Calculated properties

Calculations on RaCaFe4O8 (No. 162) with r2SCAN+U yield a hole mass (in the ab plane) of 5.0 m_e and a hole mass (along c) of 3.5 m_e.
With DFT-r2SCAN, we obtain for TiTa3Mo2 (No. 123) a shear modulus of 62.8 GPa, a Young's modulus of 170 GPa, a Poisson ratio of 0.36, a density of 12.8 g/cm³, a hydrostatic bulk modulus of 199 GPa and a universal anisotropy index of 0.58.
With DFT-HSE06, we obtain for RbEu(SeO4)2 (C2/m) a calculated band gap of 3.47 eV.
Calculations on Y8AsP4S3 (No. 166) with DFT-r2SCAN yield a colour CIELAB (L*) of 54, a colour CIELAB (a*) of -2, a colour CIELAB (b*) of -9 and a colour CIELAB (C*) of 9.